formula & system & functional & remark & lowest-formation-energy charge state with the Fermi level at the valence band edge of amorphous HfO2 [e] & equilibrium charge state at E_F = E_C in a-HfO2 [e] \\
\hline
O interstitial near the amorphous HfO2/amorphous SiO2 interface & 5.3 Å from interface 1 in a-HfO2, bonded to 2 O for q = +2 and to 3 Hf for q = -2 & hybrid DFT (HSE06) & one site in one model; shallow levels aren't counted; the defect moves or rebonds away from this site & 2 & -2 \\
an O vacancy with added N near the interface of amorphous HfO2 on amorphous Al2O3 & 0.1 Å into the amorphous Al2O3 from interface 1 & HISS & one site in one model; shallow levels aren't counted; the defect moves or rebonds away from this site; a nearby site is lower; a lower state of another sort isn't counted; includes a wider rearrangement of the stack; a more oxidized form may be more stable; its depth differs with its charge & 5 & -1 \\